aluminum vacancy on the aluminum-terminated (210) face of RhAl in the CsCl structure, unreconstructed surface, lowest-energy termination by RPBE (remark: not checked against measurements) → effective formation energy E_f,eff at T = 300 °C, referenced to the stoichiometric bulk 0.30 eV
Al2Y [Fd-3m, No. 227], native Y interstitial by RPBE (remark: not checked against measurements; its lowest form is Y on Al's site plus Al interstitial) → effective defect formation energy in the stoichiometric compound at 300 °C 4.54 eV, pair binding energy (positive if bound) for Y on Al's site and Al interstitial 0.78 eV
missing aluminum atom on the D022 Al3Nb(001) surface terminated by aluminum, unreconstructed surface, lowest-energy termination by RPBE (remark: not checked against measurements; this ideal face wouldn't be stable in equilibrium) → effective formation energy E_f,eff at T = 300 °C, referenced to the stoichiometric bulk -0.09 eV
Al6Re [Cmcm, No. 63], Al vacancy defect by DFT (PBEsol) (remark: the same calculation in r2SCAN missed its lab check on diffusion in compounds) → effective defect formation energy in the stoichiometric compound at 300 °C 1.25 eV